With r2SCAN with HSE06 band edges, we obtain for a Ba antisite on the Hf site in Ba$_2$HfO$_4$ (space group I4/mmm, no. 139) (in the growth limit that most favours this defect) (remark: further charges may be stable) a formation energy in the 0 charge state with the Fermi level at the valence band maximum of 3.88 eV, a formation energy in the -1 charge state with the Fermi level at the valence band maximum of 5.43 eV and a formation energy in the -2 charge state with the Fermi level at the valence band maximum of 7.11 eV.

Calculations on the junction between barium titanate and LaLu$_{0.25}$Al$_{0.75}$O$_3$ grown on SrTiO$_3$(001) with a dielectric-dependent hybrid with spin–orbit coupling yield a valence band offset of BaTiO3 with respect to LaLu0.25Al0.75O3 of 0.161 eV.

Calculations on YAuOTe (space group Cmme, no. 67) with r2SCAN yield an electric field gradient V$_{zz}$ at Au of -22.7 ×10²¹ V/m², a gold electric field gradient (EFG) asymmetry parameter of 0.56, a magnitude of the Au quadrupole coupling constant of 300 MHz and a highest Au NQR frequency of 158 MHz.

Calculations on CuNb2Se4S2 (space group C2/m) with r2SCAN+rVV10 yield a formation enthalpy of -0.76 eV/atom.

With r2SCAN, we obtain for RhAu$_2$In$_2$Bi$_2$ (space group C2/m, no. 12) an electric field gradient V$_{zz}$ at Au of -22.2 ×10²¹ V/m², a gold electric field gradient (EFG) asymmetry parameter of 0.43, a magnitude of the Au quadrupole coupling constant of 293 MHz and a highest Au NQR frequency of 151 MHz.

With HSE06, we obtain for interstitial H in BiSiSe3 (space group R-3) a trap level E$_t$ − E$_v$ (+1/-1) of 0.59 eV and a trap depth E$_c$ − E$_t$ (+1/-1) of 0.71 eV.

With GW (G0W0@HSE06), we obtain for Cu$_2$SnSeS$_2$ (space group Cmc2$_1$, no. 36) a theoretical band gap E$_g$ of 0.76 eV.

With r2SCAN+rVV10 shifted to the HSE06 gap, we obtain for C16H22CdN4O8 (space group P-1) an Abbe number of 12.

Calculations on O replacing P in IrP$_2$ (space group P2$_1$/c, no. 14) (on the 4e position, fractional coordinates 0.34, 0.62, 0.13) with HSE06 (remark: further charges may be stable) yield a trap level E$_t$ − E$_v$ (+1/0) of 0.69 eV, a trap depth E$_c$ − E$_t$ (+1/0) of 0.48 eV, a trap level E$_t$ − E$_v$ (0/-1) of 0.95 eV and a trap depth E$_c$ − E$_t$ (0/-1) of 0.22 eV.

With HSE06, we obtain for a native As interstitial in zinc-blende GaAs a trap level E$_t$ − E$_v$ (+2/+1) of 0.06 eV, a trap depth E$_c$ − E$_t$ (+2/+1) of 1.29 eV, a trap level E$_t$ − E$_v$ (+1/0) of 0.48 eV, a trap depth E$_c$ − E$_t$ (+1/0) of 0.87 eV, a trap level E$_t$ − E$_v$ (0/-1) of 0.99 eV and a trap depth E$_c$ − E$_t$ (0/-1) of 0.36 eV.

Calculations on Li replacing Zn in CuZn$_2$InSe$_4$ (space group I$\bar{4}$2m, no. 121) with HSE06 yield a trap level E$_t$ − E$_v$ (0/-1) of 0.06 eV and a trap depth E$_c$ − E$_t$ (0/-1) of 1.37 eV.

With r2SCAN, we obtain for Y2In on β-Ga2O3(100) an interfacial energy of -5.30 J m-2.

With r2SCAN with HSE06 band edges, we obtain for Fe replacing Mo in triclinic Ag$_2$Mo$_2$O$_7$ (Wyckoff 2i, at 0.33 0.32 0.75 in direct coordinates) a trap depth E$_c$ − E$_t$ (-1/-2) of 0.91 eV and a trap depth E$_c$ − E$_t$ (-2/-3) of 0.54 eV.

With r2SCAN, we obtain for recoil-free γ-ray resonance absorption by iridium-193 in Ca$_2$RuIrO$_6$ (space group C2/m, no. 12) a nuclear quadrupole splitting of Ir of -3.07 mm/s, an electric field gradient V$_{zz}$ at Ir of -18.7 ×10²¹ V/m² and an iridium electric field gradient (EFG) asymmetry parameter of 0.64.

Calculations on double perovskite Ba$_2$CaIrO$_6$ with r2SCAN yield a Curie-Weiss temperature θ$_{CW}$ of -313 K.

Calculations on EuAuSb (space group P6$_3$/mmc, no. 194) with r2SCAN+rVV10 yield an electric field gradient V$_{zz}$ at Au of 34.5 ×10²¹ V/m² and a gold electric field gradient (EFG) asymmetry parameter of 0.00.

With GW (G0W0@HSE06), we obtain for Cu$_2$MgSnSe$_4$ (space group P$\bar{4}$2m, no. 111) a theoretical minimum direct band gap of 0.94 eV.

With r2SCAN with spin–orbit coupling, we obtain for FeRhAl$_2$ (space group P4/mmm, no. 123) a m$_L$(Fe) with spins along the c direction of 0.053 μB and an orbital contribution to the Fe magnetic moment with spins oriented along the a axis of 0.051 μB.

Calculations on VWMnCo₉ (space group R3m, no. 160) with r2SCAN with spin–orbit coupling yield a m$_L$(W) with spins along the c direction of 0.038 μB, a m$_L$(Mn) with spins along the c direction of 0.014 μB, an orbital contribution to the W magnetic moment with spins oriented along the a axis of 0.033 μB and an orbital contribution to the Mn magnetic moment with spins oriented along the a axis of 0.020 μB.

Calculations on ZrIrPdZn (space group I$\bar{4}$m2, no. 119) with r2SCAN yield a magnitude of the Ir quadrupole coupling constant of 57.1 MHz and a highest Ir NQR frequency of 28.5 MHz.

Calculations on PdPt14Zn (space group Amm2) with r2SCAN yield an electric field gradient V$_{zz}$ at Pd of 1.27 ×10²¹ V/m², a palladium electric field gradient (EFG) asymmetry parameter of 0.64, a magnitude of the Pd quadrupole coupling constant of 20.3 MHz and a highest Pd NQR frequency of 5.70 MHz.

With r2SCAN with HSE06 band edges, we obtain for YPt$_2$ on top of InGaAs$_2$(110) (remark: this method failed its lab check) an n-type Schottky barrier height of -0.27 eV and a p-type Schottky barrier height of 0.79 eV.

Calculations on MnRhAl2 (space group P4/mmm) with r2SCAN with spin–orbit coupling yield a magnetocrystalline anisotropy K of 0.60 MJ/m³, a MAE of 0.20 meV per magnetic atom, a magnetocrystalline anisotropy field μ₀H_A of 2.7 T, a dimensionless magnetic hardness (κ) of 1.54 and a theoretical (BH)_max of 63 kJ/m³.

Calculations on BaLaCuSe$_3$ (space group Cmcm, no. 63) with r2SCAN with spin–orbit coupling yield an intrinsic a-axis thermopower at 600 K of -611 μV K⁻¹, an intrinsic Seebeck coefficient along the b axis at 600 K of -456 μV K⁻¹ and an undoped thermopower at 600 K with ∇T along c of -464 μV K⁻¹.